* Mg11Mn2O13 (Immm): r2SCAN+U hull distance 13 meV/atom, crystal density 3.90 g/cm^3
* BaCu5AuP2 (P4/mmm): DFT-r2SCAN elastic shear modulus 28.0 GPa, modulus of elasticity 75.1 GPa, negative ratio of transverse to axial strain 0.34, crystal density 7.83 g/cm^3, bulk modulus (K) 79.5 GPa, universal elastic anisotropy index 2.9